Simulation summary

Hg2Zn2SeTe3 (space group P-4m2, no. 115) by MACE-MPA-0 (machine-learned potential) => bulk modulus K 41 GPa
MgHfZnGa (space group Pmmm, no. 47), (010) biaxial strain, ε = +1.5% by DFT-PBEsol => atomic volume 17.4 Å³/atom
CaLiAs (space group I4/mmm, no. 139) by WC => frequency of the lowest Γ-point optical mode (negative values denote imaginary frequencies) 87.26 cm⁻¹
TiCu2 (space group P6/mmm) by rSCAN => calculated energy gap 0.00 eV
TaPd2Al (space group P4/mmm, no. 123) by DFT (LDA) => near-Fermi-level density of states (DOS, window half-width ≈ 0.2 eV) 0.606 states/eV per atom, mean Fermi velocity ⟨vF⟩ 5.229 10⁵ m/s
CsH2N (space group Cm), +2% biaxial strain in the (100) plane by DFT-HSE06 => frequency of the lowest Γ-point optical mode (negative values denote imaginary frequencies) 32.95 cm⁻¹
BaAsO3 (space group Fm-3m, no. 225) by MACE-MPA-0 (machine-learned potential) (remark: without LO-TO splitting) => highest optical phonon frequency at Γ 517 cm⁻¹
CaTl2I4 (space group C2/m) by HISS => calculated smallest valence-to-conduction band gap at the same k-point 3.761 eV
Pt4Pd6LiAg (space group I4/mmm, no. 139) by DFT (LDA) => near-Fermi-level density of states (DOS, window half-width ≈ 0.4 eV) 1.294 states/eV per atom
Zr3Ti3Ga2P (space group P-62m, no. 189) by r2SCAN+SOC => atomic volume 17.8 Å³/atom
2H-gallium phosphide by r2SCAN+D4 => frequency of the lowest Γ-point optical mode (negative values denote imaginary frequencies) 80.84 cm⁻¹, average electronic part of the relative permittivity 9.143, zero-frequency electronic refractive index (directional average) 3.024 [expt.: GaP (F-43m): refractive index 3.2 (optical region); GaP (cubic, F-43m): electronic permittivity 9]
Rh2In3 (space group P-3m1, no. 164) by PET-OMat-S (machine-learned potential) => C44 39.34 GPa, VRH Poisson's ratio 0.323, longitudinal acoustic velocity (polycrystalline average) 4.215 km s⁻¹, transverse elastic wave velocity in the polycrystal 2.154 km s⁻¹, ΘD (elastic) 265.9 K
Cd2HgZnSe2S2 (space group Pmm2, no. 25) by optB88-vdW => hole effective mass (harmonic mean over directions) 0.119 m₀
SnO2 (space group C2/m) by DFT-r2SCAN => average bond length from Sn to its 6 closest atoms 2.072 angstrom
ordered Hg0.2Zn0.8Te (space group I-4m2, no. 119), +1.2% shear, axes [100] and [001] by Stillinger-Weber (force field) => frequency of the lowest Γ-point optical mode (negative values denote imaginary frequencies) 36.14 cm⁻¹
Sc3Ir2Cu (space group P4/mmm) by DFT-r2SCAN => ab-plane electron-phonon resistivity at 300 K 14.90 micro-ohm cm, c-axis ρe-ph at 300 K 9.566 micro-ohm cm, λe-ph 0.272, electron mean free path (EMFP) at 300 K 14.48 nm
Li4AgCl5 (space group R3m, no. 160), -2% [1-100] uniaxial strain by PET-MAD-S 1.6 (machine-learned potential) => atomic volume 21.5 Å³/atom
RbNaAuSb (space group Ama2, no. 40) by DFT-PBEsol => hole effective mass (harmonic mean over directions) 0.521 m₀, Voigt–Reuss–Hill shear modulus 6.20 GPa, polycrystalline Young's modulus (Hill) 16.88 GPa, VRH Poisson's ratio 0.361, longitudinal acoustic velocity (polycrystalline average) 2.250 km s⁻¹
Sr3W2O9 (space group R-3m) by DFT (LDA) => atomic volume 12.3 Å³/atom
C6N6O3 (space group P63/m, no. 176) by rVV10 => Voigt–Reuss–Hill shear modulus 5.57 GPa, polycrystalline Young's modulus (Hill) 14.70 GPa, C11 24.10 GPa, C12 8.70 GPa, C13 8.50 GPa
In2AlPSb2 (space group Imm2, no. 44) by DFT-PBEsol => atomic volume 29.3 Å³/atom
AgAl3Bi2Te2 (space group P-4m2, no. 115) by DFT-PBEsol => bulk modulus K 46 GPa
HfMoSn (space group I4mm, no. 107) by PET-OMat-S (machine-learned potential) => atomic volume 19.4 Å³/atom
HgMn3Se3Te (space group P3m1, no. 156) by DFT-r2SCAN (remark: not the ground state) => formation enthalpy -0.67 eV per atom
Nb2PtS4Se2 (space group P3m1, no. 156) by r2SCAN+D3(BJ) => ρ_calc 6.072 g/cm³, average nearest-neighbor distance ⟨dNN⟩ 2.476 angstrom, lattice constant a 3.477 angstrom, c-axis lattice parameter 17.42 angstrom, mean distance d_avg of the 6 nearest atoms from the Nb site 2.520 angstrom
Mn2AlPb (space group I4mm) by DFT (LDA) (remark: doubtful: differences from other cells or methods may come from unequal k-meshes, smearings or other settings; without LO-TO splitting) => highest optical phonon frequency at Γ 392 cm⁻¹
Ti2TaV3C4 (space group C2, no. 5) by r2SCAN+SOC => near-Fermi-level density of states (DOS, window half-width ≈ 0.4 eV) 0.426 states/eV per atom, mixing enthalpy with respect to Immm TiTa2C2 and Immm TiV2C2 18.47 meV/atom
Sn8S3Se4Te (space group R3m, no. 160) by DFT-PBEsol => formation enthalpy -0.43 eV per atom
Ni4In5Sn3 (space group P-43m, no. 215) by DFT-r2SCAN => formation enthalpy -0.20 eV per atom
YAl3C3 (space group P63/mmc, no. 194) by DFT-PBEsol (remark: without LO-TO splitting) => highest optical phonon frequency at Γ 799 cm⁻¹
Ca3SnPb2Se6 (space group C2/m, no. 12) by DFT-r2SCAN => ρ_calc 5.654 g/cm³, average nearest-neighbor distance ⟨dNN⟩ 3.001 angstrom, lattice constant a 13.52 angstrom, b-axis lattice constant 6.039 angstrom, c-axis lattice parameter 8.551 angstrom, cell angle beta (conventional cell) 108.4 deg
Al2SiSe (space group I-42d, no. 122) by revTPSS => calculated energy gap 1.19 eV